DFT results

Within r²SCAN, SrPdGaGe2 [#119] is found to have an absorption of a small sphere in water (400 to 700 nm) of 15 μm²/μm³ and an absorption of a small sphere in water (700 to 1350 nm) of 6.1 μm²/μm³.
Within r²SCAN, CuGaSn [#166] is found to have a bulk modulus of 79 GPa.
Ba2CuMoO6 [#5] was studied in r²SCAN+U, where its volume equals 14 Å³ per atom.
Sr2InGe2 [#127] was studied in r²SCAN, where its volume equals 27 Å³ per atom.